First-principles data

ordered AuSeBr0.75Cl0.25 (space group P1)
functional: DFT (LDA)
remark: doubtful: it includes the strain energy of another functional's geometry
energy of mixing ΔE_mix (reference states: AuSeCl and AuSeBr, both in space group P-1): 0.934 meV atom⁻¹